gas-phase reaction GeH(NMe2)3 → Ge(NMe2)3 + H | ωB97M(2)//PBE0-D3(BJ) | bond strength as the dissociation enthalpy at T = 298 K 338.5 kJ/mol
gas-phase reaction MoCl → Mo + Cl | PBE0-D3(BJ) | bond strength as the dissociation enthalpy at T = 298 K 366.5 kJ/mol | ΔS_rxn at 298 K and 1 bar 88 J/(mol K)